First-principles data

We ran GGA-PBE on boron on the silicon site in quartz (silicon(IV) oxide) (space group P3121) (1/9 substitution) and found that its calculated largest energy gap near the Fermi level is 5.449 eV and its calculated HOMO-LUMO energy gap ΔE_HL is 0.000 eV. Experiment gives undoped SiO2 (quartz, P3121) a band gap of 9.0 eV (approximate). We ran r2SCAN meta-GGA on tetragonal niobium monophosphide (space group I41md) (remark: doubtful: it includes the strain energy of another functional's geometry) and found that its ΔH_f is -1.10 eV atom⁻¹.